Calculated properties

| crystal | symmetry | system | theory | lowest Γ-point phonon frequency excluding acoustic modes (imaginary reported as negative) [cm-1] |
|---|---|---|---|---|
| NbCu5 | R-3c | - | MACE-MPA-0 (machine-learned potential) | 59.38 |
| scandium chloride (ScCl3) | R-3, rhombohedral | (0001) plane strained biaxially by +1.5% | PBE+D3(BJ) | 77.82 |
| CaMgH4 | P2_1/m, monoclinic | -2.25% biaxial strain in (010), no Poisson relaxation | PET-OMat-S (machine-learned potential) | 103.5 |
| molybdenum diselenide (MoSe2) | - | sheet | DFT (PBE) | 155.6 |
| TiSiC2 | R3m, rhombohedral | - | SevenNet-0 (machine-learned potential) | 163.9 |
| GeSi5 | I-4m2, tetragonal | - | DFT (PBEsol) | 108.4 |
| Si3Ge2Sn | P3m1, trigonal | - | PET-MAD-S 1.6 (machine-learned potential) | 57.30 |
| lutetium niobate (LuNbO4) | Cmmm, orthorhombic | - | DFT (PBE) | -186.5 |
| WMo2 | P-3m1, trigonal | under uniaxial strain of +1.2% in the [0001] direction | DFT (PBEsol) | 180.5 |
| VReIrPt | Pmm2 | - | PET-MAD-S 1.6 (machine-learned potential) | 93.02 |
| lithium bismuthate (LiBiO3) | R3c, rhombohedral | - | DFT (PBEsol) | 154.0 |
| HfSiC2 | P3m1, trigonal | - | DFT (PBEsol) | 28.03 |
| magnesium tin nitride (MgSnN2) | I-42d, tetragonal | - | DFT (PBEsol) | 162.8 |
| ScBP2 | C2/m, monoclinic | - | PET-MAD-S 1.6 (machine-learned potential) | 169.9 |
| RhAl3 | Pm-3m | - | DFT (PBE) | 130.3 |
| cubic SrTiO3 | Pm-3m | - | PET-OMat-S+D3(BJ) (machine-learned potential) | -79.45 |